1. Sn in Si(001) at −3.5% strain under Br at Δμ = −0.3 eV: r2SCAN γ 0.669 J/m^2, mean surface stress -0.0389 N/m, distance in μ from phase coexistence 0.66 eV, energy of segregation -0.459 eV